Simulation summary

According to r2SCAN+rVV10, a free-standing (111) film of 5 cation layers cut from polar orthorhombic (Pca21) Hf0.5Zr0.5O2 (polar axis c, Hf and Zr in alternate planes, with 1 × (F⁻ added on the positive face and O replaced by F on the negative face) per 45 Å² cell) (remark: not checked against measurements) has an E_surf (mean of both faces, relative to the crystal and free HF and H2O at 0 K) of 1.06 J/m^2, an excess energy over the bulk monoclinic (P21/c) polymorph and free HF and H₂O molecules at 0 K of 337.9 meV per cation, a bulk energy difference ΔE, parent phase minus monoclinic (P21/c) phase of 38.7 meV per cation, a reaction energy ΔE_r of the bare film with HF, releasing H₂O, per pair of charges placed on the faces (negative if exothermic) of -3.433 eV, a vacuum level on the side the polarization points toward minus that on the opposite side of 0.49 eV and a ΔIP vs. bare film (bulk VBM reference, mean of both surfaces) of 0.12 eV.
According to RPBE on rescaled rev-vdW-DF2 geometries, As in place of one Ru atom 0.2 Å below the Ru/Si-terminated CsCl-type RuSi(110) surface (As relaxes off the site) (remark: the same calculation in rev-vdW-DF2 missed its lab check on pure metals; metastable, as the impurity lies lower away from the site) has an E_form(As_Ru) with respect to AsH₃(g) − 3/2 H₂(g) and solid Ru of 0.98 eV and a ΔE_seg (this site minus the equivalent site at 4.2 Å depth) of -2.97 eV.